First-principles data

| compound | symmetry | case | theory | remark | result |
|---|---|---|---|---|---|
| aqueous-phase ligand exchange equilibrium [In(H2O)6]³⁺ + C2H3N ⇄ [In(C2H3N)(H2O)5]³⁺ + H2O | - | ligand, in any protonation state: acetonitrile | LC-ωPBE-D3(BJ)/SMD//B3LYP-D4 with no outer waters | the same calculation in ωB97M-V/SMD missed its lab check; the method's mean absolute error on like measurements is 8.8 log units | common logarithm of the equilibrium binding constant at 25 °C -0.6 |
| clean (111) surface of iridium | - | C atom (bonded to H and 2 C, and to Ir of the surface; C-C 1.49 to 1.51 Å, C-surface Ir 2.08 Å; one of 2 alike) of intact adsorbed CoCp2, surface coverage 0.98 nm⁻² | r²SCAN ΔSCF on r²SCAN+rVV10 geometries | not checked against measurements; partly dissociated, with a bond stretched by over 18% | carbon 1s core-electron binding energy shift (ΔCEBE) from C bonded to 4 H in gaseous CH4, after addition of the work function of the surface without adsorbate -1.62 eV; initial-state C 1s binding energy shift (vs. C bound to 4 H in gaseous CH4, work function of the adsorbate-free surface added) 2.53 eV; relaxation contribution to the C 1s chemical shift relative to C bonded to 4 H in the free CH4 molecule, after addition of the adsorbate-free substrate's work function -4.15 eV |
| clean InP(001)-(2×4) in the mixed-dimer model | - | neutral Zn atom on In's site, in-plane supercell area 2.77 nm² | rev-vdW-DF2//r²SCAN+rVV10 | r2SCAN+rVV10 missed its lab check; includes a rearrangement of the surface | segregation energy from the sixth atomic layer to the second atomic layer (a fourfold site next to one cation) (negative if favourable) 0.00 eV |
| 2H-MoSe2 | P63/mmc | interstitial Al, with the pure elements as reservoirs | r²SCAN+rVV10 with HSE06 band edges | a lower state may be missing; not checked against measurements | E_form (E_F at midgap) 1.67 eV; q minimizing the formation energy E_f(q) at E_F = E_g/2 above the VBM 1 e |
| amorphous In-Ga-Zn oxide (In:Ga:Zn = 4:1:1) | - | In atom (neighbours O at 2.07, 2.11, 2.12 and 2.29 Å; H at 2.40 Å; nearest metal Zn at 2.90 Å; 1.94 Å from the defect) at an O vacancy holding one H (charge 0; as H on metal; the missing O was bonded to 2 In, 1 Ga and 1 Zn; nearest metals Zn at 1.9 Å, In at 1.9 Å, Zn at 2.7 Å, In at 2.7 Å and In at 3.5 Å) | LAK on r²SCAN geometries | a learned potential made the glass; it may ionize in a larger cell; this form is never the stable one in HSE06 | s-orbital spin population in the atom's PAW sphere 0.052 electrons; α minus β p-electron population in the atom's PAW sphere 0.047 electrons; d spin density integrated over the atom's PAW sphere 0.009 electrons |
| isolated slab with 5 metal-atom layers built from bulk P21/c ZrO2 in the (-111) orientation | - | HF coverage of 1 per 44 Å² on each side | one-shot HSE06 on r²SCAN+rVV10 orbitals and geometries | not checked against measurements; sensitive to the arrangement of H | ionization potential change ΔI compared with the bare slab (bulk valence band top to vacuum level, both faces averaged) -0.41 eV |
| TiN(001)/a-ZrO2/TiN(001) MIM structure with 5.2 added oxygen atoms per nm² | - | added O atom (bonded to 2 Ti at 1.99 to 2.00 Å and 2 Zr at 2.20 to 2.67 Å; 1.9 Å into the amorphous ZrO2 from the electrode's outer plane) at interstitial O (1.9 Å into the amorphous ZrO2 from the electrode's outer plane) in a stack | LAK ΔSCF on r²SCAN geometries | atoms' shifts narrowly missed their lab check; one small model of the interface; includes a wider rearrangement of the stack; the oxide's binding energies are probably too high | O 1s core-electron binding energy (CEBE) from the Fermi level, with one-line calibration to experiment 529.59 eV |
| aqueous [Al(C3H3O4)(H2O)4]²⁺ | - | octahedral, singlet, ligand bound by 2 carboxyl O, protonated at carboxyl O; ligand, in any protonation state: malonate | ωB97M-V/SMD//B3LYP-D4 with no outer waters | - | HOMO energy -10.768 eV; E(LUMO) (may correspond to a diffuse state) 0.314 eV; continuum solvation free energy ΔG_solv -1015.7 kJ/mol; dipole moment about the center of mass 21.80 D |
| Br + Br system (two neutral atoms in free space) | - | energies in the center-of-mass system, classical scattering by the repulsive branch of the lowest state identified | scalar-relativistic Hartree-Fock | not checked against measurements | transport cross section at 100 eV 4.56 Å²; transport cross section at 300 eV 2.75 Å²; transport cross section at 1000 eV 1.46 Å²; transport cross section at 3000 eV 0.764 Å² |
| LaF3(0001) surface | - | ligand transfer F* + Sn(acac)2 → acac* + SnF(acac), which hands acac to a top La atom (originally bonded to 9 F), 1.33 nm² slab cell | r²SCAN+rVV10 | the ligand ends on another atom | zero-point energy correction to the reaction energy, from separated reactants to separated products 0.00 eV |
| In-Ga-Zn oxide (amorphous, 10:1:1 metal atomic ratio) | - | O atom (neighbours In at 2.11 Å (which has 5 O), In at 2.25 Å (6 O), In at 2.25 Å (5 O), In at 2.30 Å (5 O)), defect-free, melt-quenched sample 4, broadened by 1 eV, energy scale aligned to the experimental peak of ZnO | LAK with a full core hole on r²SCAN geometries | not checked against measurements; a learned potential made the glass | maximum cross-section σ_max of the 1st of 3 O K-edge absorption peaks 1.16 Mb; maximum cross-section σ_max of O K-edge absorption peak 2 of 3 0.78 Mb; O K-edge absorption cross section at the 3rd of 3 peaks 0.57 Mb |
| low-density amorphous InGaZnO4 (5.24 g/cm³) | - | O atom (bonded to 2 In and 1 Zn; 3.27 Å from the defect) at an O vacancy holding one H (charge -1; as H on metal; the missing O was bonded to 2 Ga and 1 Zn; nearest metals Ga at 1.8 Å, Ga at 1.9 Å, Zn at 2.4 Å, Zn at 3.1 Å and Zn at 3.3 Å) | r2SCAN | not checked against measurements; a learned potential made the glass; metals trap two of the electrons, and in HSE06 such forms are almost never as stable as charge +1; without the cell's charged background, about 0.2 eV higher per unit of positive charge; with the core hole its sign may differ | initial-state contribution to the O 1s binding energy shift from the average over O atoms in the defect-free film -0.57 eV; O 1s binding energy shift without final-state effects, relative to the same atom in the absence of the defect 0.44 eV |